{"formula": "an O vacancy with added N near the interface of amorphous Al2O3 on amorphous InGaZnO4", "case": "1.5 Å into the amorphous InGaZnO4 from interface 1", "xc": "r2SCAN", "remark": "one site in one model; the glass itself may hold the carrier; the passivant doesn't stay bonded at the defect; the defect moves or rebonds away from this site; a nearby site is lower; a lower state of another sort isn't counted; includes a wider rearrangement of the stack; its depth differs with its charge; the same calculation in HSE06 missed its lab check", "trap energy ET − EV for the +5/+4 transition, with respect to the a-InGaZnO4 valence band [eV]": 0.54}
{"formula": "C_O with an additional H near the a-SiO2/a-InGaZnO4 interface, model 2", "case": "d_int = 3.4 Å (in a-InGaZnO4, from interface #2)", "xc": "HISS", "remark": "one site in one model; a metastable level in HSE06; the same calculation in HSE06 missed its lab check", "trap energy ET − EV for the 0/-1 transition, with respect to the a-InGaZnO4 valence band [eV]": 2.40}